Computed values

| Crystal | Space group | Functional | Remark | Result |
|---|---|---|---|---|
| As3Ga3InSb | No. 156 | DFT-r2SCAN | - | volume 26 Å³/atom |
| HfZrV2N4 | R3m | DFT (LDA) | doubtful: it includes the strain energy of another functional's geometry | energy of formation -1.9 eV/atom |